First-principles data

PBEsol+SOC run on AgCuF6 (space group R-3), Au_Cu, 1 in 4 finished: net spin magnetisation per cell = 1.998 Bohr magnetons, highest spin moment of any atom = 0.643 Bohr magnetons, magnitude of the largest atomic orbital magnetic moment = 0.070 Bohr magnetons
r²SCAN run on InAl5AsSb5 (space group P3m1), Cd substituting for Al (site 1 of 5), 1 in 20 (remark: doubtful) finished: net spin magnetisation per cell = 0.357 Bohr magnetons, highest spin moment of any atom = 0.048 Bohr magnetons
GGA-PBEsol run on Ba4As2ClI (space group P2/m), As_i^{0}, 32-atom cell finished: net spin magnetisation per cell = 1 Bohr magnetons, highest spin moment of any atom = 0.220 Bohr magnetons
HISS run on TlCoF6 (space group R-3), Zn substituting for Co, 1 in 4 finished: net spin magnetisation per cell = 11 Bohr magnetons, highest spin moment of any atom = 3.268 Bohr magnetons
r²SCAN run on Ba2IrO4 (space group P4/mmm), V_O^{0}, 28-atom cell (remark: not the ground state; doubtful) finished: net spin magnetisation per cell = 8 Bohr magnetons, highest spin moment of any atom = 1.337 Bohr magnetons
GGA-PBEsol run on BaCaO2 (space group Pnma), Y_Ba, 1 in 8 (remark: doubtful: the moment doesn't fit the electron count, so bands are partly filled on this k-mesh) finished: net spin magnetisation per cell = 0.649 Bohr magnetons, highest spin moment of any atom = 0.034 Bohr magnetons
r2SCAN+D3(BJ)-ATM run on CdZnO2 (space group I-42d), V_Cd^{0}, 32-atom cell finished: net spin magnetisation per cell = 1.991 Bohr magnetons, highest spin moment of any atom = 0.381 Bohr magnetons
vdW-DF run on CaMnF6 (space group P312), Sr_Ca, 1 in 6 finished: net spin magnetisation per cell = 18 Bohr magnetons, highest spin moment of any atom = 2.658 Bohr magnetons
r²SCAN run on orthorhombic perovskite barium titanate, V_Ba^{0}, 30-atom cell finished: net spin magnetisation per cell = 2 Bohr magnetons, highest spin moment of any atom = 0.404 Bohr magnetons
PBEsol+SOC run on monoclinic zinc molybdate, Mg_Mo, 1 in 4 finished: net spin magnetisation per cell = 3.999 Bohr magnetons, highest spin moment of any atom = 0.673 Bohr magnetons, magnitude of the largest atomic orbital magnetic moment = 0.011 Bohr magnetons
r2SCAN+rVV10 run on Zn3S2Se (space group P21), boron-for-zinc substitution (site 2 of 3), substituted fraction x = 1/12 (remark: doubtful) finished: net spin magnetisation per cell = 0.193 Bohr magnetons, highest spin moment of any atom = 0.043 Bohr magnetons
r2SCAN+D3(BJ)-ATM run on Ag2CdGeS4 (space group Pmn2_1), As_S (site 2 of 3), 1 in 16 finished: net spin magnetisation per cell = 1 Bohr magnetons, highest spin moment of any atom = 0.293 Bohr magnetons
AM05 run on hawleyite (cadmium sulfide), Hf_Cd, 1 in 16 (remark: doubtful: the moment doesn't fit the electron count, so bands are partly filled on this k-mesh) finished: net spin magnetisation per cell = 0.953 Bohr magnetons, highest spin moment of any atom = 0.424 Bohr magnetons
rVV10 run on ThOI2 (space group R3m), neutral I vacancy (site 2 of 2), 28-atom cell (remark: doubtful) finished: net spin magnetisation per cell = 0.249 Bohr magnetons, highest spin moment of any atom = 0.029 Bohr magnetons
r2SCAN+D3(BJ) run on CuAuF5 (space group C2/c), O substituting for F (next to 1 Au), 1 in 20 finished: net spin magnetisation per cell = 5 Bohr magnetons, highest spin moment of any atom = 0.908 Bohr magnetons
HSE03 run on Y2MnNi4P3 (space group P-4m2), neutral N interstitial, 40-atom cell finished: net spin magnetisation per cell = 17.59 Bohr magnetons, highest spin moment of any atom = 4.017 Bohr magnetons
HSE run on Sr2MnS2F2 (space group P-4m2), neutral Sr vacancy, 28-atom cell (remark: doubtful) finished: net spin magnetisation per cell = 0.500 Bohr magnetons, highest spin moment of any atom = 4.200 Bohr magnetons
r²SCAN run on PtNiCu2 (space group I-4m2), Co_Cu (site 1 of 2), 6.25% Co (remark: doubtful) finished: net spin magnetisation per cell = 8.682 Bohr magnetons
optPBE-vdW run on karrooite (MgTi2O5) (space group Cmcm), Sb substituting for Ti, 1 in 12 finished: net spin magnetisation per cell = 0.991 Bohr magnetons, highest spin moment of any atom = 0.174 Bohr magnetons
r2SCAN+D3(BJ) run on NbOBr3 (space group P-421m), Se substituting for Br (1-fold site), 1 in 24 finished: net spin magnetisation per cell = 1 Bohr magnetons, highest spin moment of any atom = 0.603 Bohr magnetons
PBEsol+U run on Ga2Al3BN6 (space group R3), Fe substituting for Ga (site 2 of 2), 1 in 8 finished: net spin magnetisation per cell = 5.001 Bohr magnetons, highest spin moment of any atom = 4.026 Bohr magnetons
GGA-PBEsol run on minium (red lead), As_O (site 1 of 2), 1 in 16 finished: net spin magnetisation per cell = 0.926 Bohr magnetons, highest spin moment of any atom = 0.304 Bohr magnetons
r2SCAN+rVV10 run on LaFe2Si (space group R3m), Si_Fe^{0} (site 1 of 2), 32-atom cell (remark: doubtful) finished: net spin magnetisation per cell = 28.19 Bohr magnetons
r2SCAN+D3(BJ)-ATM run on Ba2SeTe (space group R-3m), Sb_Te, 1 in 7 finished: net spin magnetisation per cell = 1 Bohr magnetons, highest spin moment of any atom = 0.579 Bohr magnetons
PBEsol+SOC run on YMn3Al4O12 (space group Im-3), Ge_Mn, 1 in 6 (remark: not the ground state) finished: net spin magnetisation per cell = 20.9 Bohr magnetons, highest spin moment of any atom = 4.354 Bohr magnetons, magnitude of the largest atomic orbital magnetic moment = 0.023 Bohr magnetons
TM run on Al6C3N2 (space group R-3m), Pb_Al (next to 3 C), 1 in 18 (remark: doubtful: the moment doesn't fit the electron count, so bands are partly filled on this k-mesh) finished: net spin magnetisation per cell = 0.625 Bohr magnetons, highest spin moment of any atom = 0.009 Bohr magnetons
r²SCAN run on scheelite-type lutetium orthovanadate, Dy_Lu, 1 in 4 finished: net spin magnetisation per cell = 5 Bohr magnetons, highest spin moment of any atom = 4.927 Bohr magnetons
mBEEF run on CrAl (space group Fd-3m), Fe substituting for Cr, 1 in 16 (remark: doubtful: the k-mesh, or the interpolation on it, may be too coarse) finished: net spin magnetisation per cell = 0.149 Bohr magnetons
HSE06+D3(BJ) run on Hf2Zr2S7Se (space group P3m1), Hf_i^{0}, 48-atom cell (remark: doubtful) finished: net spin magnetisation per cell = 0.500 Bohr magnetons, highest spin moment of any atom = 0.063 Bohr magnetons
GGA-PBEsol run on ilmenite-type magnesium metagermanate, W_Mg, 1 in 8 (remark: doubtful: the moment doesn't fit the electron count, so bands are partly filled on this k-mesh) finished: net spin magnetisation per cell = 2.518 Bohr magnetons, highest spin moment of any atom = 1.868 Bohr magnetons
GGA-PBEsol run on Sc3In2AlN6 (space group Pmm2), Ti_Sc (site 2 of 3), 1 in 12 (remark: doubtful) finished: net spin magnetisation per cell = 0.430 Bohr magnetons, highest spin moment of any atom = 0.105 Bohr magnetons
r²SCAN run on GeSiO4 (space group P-42_1m), V_Si^{0}, 24-atom cell finished: net spin magnetisation per cell = 3.994 Bohr magnetons, highest spin moment of any atom = 0.571 Bohr magnetons